First-principles data

| crystal | symmetry | system | method | remark | hole effective mass (harmonic mean over directions) [m_0] |
|---|---|---|---|---|---|
| Ta2ScYO8 | P2 | +1.6% uniaxial deformation along [010], cell otherwise fixed | PBE | doubtful | 2.897 |